Simulation summary

crystal & space group & system & functional & remark & result \\
\hline
Si₀.₅Ge₀.₅(100)(2×1) with two F per dimer (one on each atom) & - & etch step (*Si)GeF3 + HF(g) → *SiH + GeF4(g) (HF breaking the last Ge-Si back bond; once the site has reacted with 2 F2), at the Ge that starts bonded to F at 1.70, F at 1.76, F at 1.76, F at 2.27 and Si at 2.37 Å, whose 2.37 Å bond breaks, 1.22 nm² cell & transition-state theory on r2SCAN+rVV10 & this method missed its lab check on barriers; one random arrangement of the alloy & log10 of the rate of crossing the barrier in s⁻¹ (from the gas at 1 Torr, per free site, 25 °C) -21.6; log10 of the rate of crossing the barrier in s⁻¹ (from the gas at 1 Torr, per free site, 250 °C) -11.3; log10 of the rate of crossing the barrier in s⁻¹ (from the gas at 1 Torr, per free site, 600 °C) -5.7; log10 of the rate constant of crossing the barrier in s⁻¹ (from the adsorbed state, 25 °C) -17.9; log10 of the rate constant of crossing the barrier in s⁻¹ (from the adsorbed state, 250 °C) -5.0; log10 of the rate constant of crossing the barrier in s⁻¹ (from the adsorbed state, 600 °C) 2.0 \\
ZnGaInO₄ & No. 10 & Co incorporated on the Ga sublattice, Ga and Zn ordered in rows, charge -1, spin 3/2, about Cs symmetry, nucleus: Ga with 5 O at 1.85 to 2.20 Å, 3.31 Å from the atom with the most spin, mean of 2 alike & PBEsol on HSE06 geometries & the isotropic part lacks core polarization & isotropic ⁶⁹Ga hyperfine coupling a 9.92 MHz; axial ⁶⁹Ga hyperfine coupling b (A∥ = a + 2b) 0.70 MHz \\
amorphous In-Ga-Zn-O (In:Ga:Zn = 2:3:1) & - & Ga atom (bonded to 5 O; 2.68 Å from the defect) at interstitial H (charge -1; as a hydroxyl; nearest metals Zn at 2.4 Å, In at 2.5 Å, In at 2.5 Å, Ga at 2.7 Å and Ga at 2.7 Å) & HSE06 on r2SCAN geometries & such values missed their lab check; a learned potential made the glass; metals trap two of the electrons, and in HSE06 such forms are almost never as stable as charge +1 & quadrupole coupling C_Q of ⁷¹Ga 20.3 MHz \\
amorphous In-Ga-Zn-O (In:Ga:Zn = 1:1:4) & - & mean spectrum of 8 random O atoms, no defects, quench #5, broadening = 1 eV, energy calibrated to expt. ZnO peak & LAK with a full core hole on r2SCAN geometries & such values missed their lab check; a learned potential made the glass & onset of the O K-edge absorption (where the cross-section reaches 0.25 Mb) 531.89 eV; centroid of the O K-edge absorption (over 528 to 548 eV) 538.51 eV; peak energy of the O K-edge absorption (the only peak) 534.2 eV \\
the gas-phase oxidative addition Rh(CH2CHCH2)(CO)2 + PH3 → RhH(CH2CHCH2)(PH2)(CO)2 & - & - & PW6B95-D3(BJ)//ωB97X-D3(BJ) & the same calculation in ωB97M-V missed its lab check on activation energies; part of the path wasn't followed, so the barrier may be higher & transition-state enthalpy at 298 K (relative to the separated reactants, singlet path) 43.6 kJ/mol \\
a-GaZnO (Ga:Zn = 1:5) & - & O atom (bonded to 4 Zn; 2.66 Å from the defect) at an O vacancy with one H 2.1 Å away (charge -1; as H on metal; the missing O was bonded to 1 Ga and 2 Zn; the metals nearest to the vacant site are Ga at 1.4 Å, Zn at 1.7 Å, Zn at 1.7 Å, Zn at 2.9 Å and Ga at 3.2 Å) & r2SCAN & such values missed their lab check; a learned potential made the glass; metals trap two of the electrons, and in HSE06 such forms are almost never as stable as charge +1 & quadrupole coupling C_Q of ¹⁷O -1.88 MHz; field-gradient asymmetry η 0.52 \\
a-InGaO (In:Ga = 3:1) & - & O atom (bonded to 3 In and 1 Ga; 3.92 Å from the defect) at an O vacancy (charge 0; the missing O was bonded to 3 In and 1 Ga; nearest metals In at 1.8 Å, In at 2.0 Å, Ga at 2.1 Å, In at 2.7 Å and Ga at 3.7 Å) & LAK on r2SCAN geometries & such values missed their lab check; a learned potential made the glass; it may ionize in a larger cell & quadrupole coupling C_Q of ¹⁷O -2.04 MHz \\
the reaction CH3CH2OH* → CH3CH2O* + H* on Ru(0001) precovered with 11.8 F per nm² & - & 1.02 nm² cell & harmonic transition-state theory on rev-vdW-DF2 & this method missed its lab check on clean surfaces' barriers & log10 of the forward rate constant in s⁻¹ (200 °C) -6.4; log10 of the forward rate constant in s⁻¹ (300 °C) -3.0; log10 of the forward rate constant in s⁻¹ (400 °C) -0.5; log10 of the backward rate constant in s⁻¹ (300 °C, per site at unit coverages) 5.3; log10 of the reaction probability per collision from the gas (300 °C, if the layer doesn't block it) -7.2 \\
vapor-phase protolysis WOCl₄ + CH₃CH(CH₃)OH -> WO(CH₃CH(CH₃)O)Cl₃ + HCl & - & - & ωB97X-D3(BJ) & - & W-Cl distance (reacting bond in the first reactant) 2.28 Å; W-Cl Mayer bond order (reacting bond in the first reactant) 1.10; Hirshfeld charge on the W in the first reactant 0.69 e; H-O distance (reacting bond in the second reactant) 0.96 Å; H-O Mayer bond order (reacting bond in the second reactant) 0.98 \\
GaN(0001) with three quarters of the topmost Ga atoms bearing OH and the remaining quarter bearing H₂O & - & reaction O-H* + AlMe3 → O-AlMe2* + CH4 (first ligand exchange), lateral cell area of 1.05 nm² & HSE06-D3(BJ)//r2SCAN+rVV10 & r2SCAN+rVV10 missed its lab check on barriers; other bonds change too; the polar slab has an unscreened field & activation barrier (from the adsorbed state) 0.42 eV \\
second intermediate in the aqueous cleavage of the Si-H bond of SiH(CH3)2-H (a cluster model of hydrogen-rich SiC or SiCO) by OH⁻ & - & 3 further explicit waters, etchant at 1 mol/L, associative path; at this point: with the bond broken and a new group on the center & B3LYP-D4/C-PCM & - & Si-H distance (bond to the leaving group) 3.469 Å; Si-O distance (new bond) 1.661 Å; angle between the new bond and the bond to the leaving group 37 degrees \\
the gas-phase insertion SiHCl3 + GeH2 → GeH3SiCl3 & - & - & ωB97M-V//ωB97X-D3(BJ) & - & reaction enthalpy at 298 K -168.1 kJ/mol; Gibbs energy of reaction at 100 °C and 1 bar -111.1 kJ/mol; Gibbs energy of reaction at 200 °C and 1 bar -95.3 kJ/mol; Gibbs energy of reaction at 300 °C and 1 bar -79.7 kJ/mol; Gibbs energy of reaction at 400 °C and 1 bar -64.1 kJ/mol \\
sapphire (Al₂O₃) & - & pair made of Ca incorporated on the Al sublattice and Zr incorporated on the Al sublattice, charge -1, spin 1/2, about C3 symmetry, nucleus: O with 3 Al at 1.82 to 1.97 Å and 1 Zr at 2.08 Å, 2.08 Å from the atom with the most spin, mean of 3 alike & r2SCAN on HSE06 geometries & the sign means little, as η is near 1 & quadrupole coupling eQVzz/h of ¹⁷O 2.68 MHz \\
amorphous In-Ga-Zn oxide (In:Ga:Zn = 1:1:2) & - & O atom (bonded to 1 In, 1 Ga and 2 Zn; 3.23 Å from the defect) at interstitial H (charge +1; as a hydroxyl; nearest metals Zn at 2.4 Å, Zn at 2.6 Å, Zn at 2.8 Å, Ga at 2.9 Å and In at 3.0 Å) & r2SCAN & not checked against measurements; a learned potential made the glass; includes a lasting rearrangement of the glass; without the cell's charged background, about 0.2 eV higher per unit of positive charge; with the core hole its sign may differ & initial-state O 1s binding-energy shift (relative to its element's mean in the defect-free film) 0.35 eV; initial-state O 1s binding-energy shift (relative to the same atom without the defect) -0.12 eV \\
lone molybdenum atom on iridium (111) carrying 25% of a monolayer of sulfur & - & - & r2SCAN+rVV10 & the added element's arrangement is assumed & distance to the nearest Ir atom (at the easiest hop's saddle) 2.33 Å; height above the clean surface's outermost atom (at the easiest hop's saddle) 0.27 Å; Bader charge (at the easiest hop's saddle) 0.94 e; magnitude of its Hirshfeld spin moment (at the easiest hop's saddle) 1.56 μB \\
one Pb atom on free-standing monolayer 1H-WSe2 with a vacancy of one W and three of its Se neighbours (cut from the upper face) & - & where it lands from below & r2SCAN+rVV10 & - & Bader charge of Pb 0.59 e; Hirshfeld moment of Pb 0.00 μB; net spin moment 0.0 μB; shortest Pb-Se distance 3.05 Å; shortest Pb-W distance 3.13 Å \\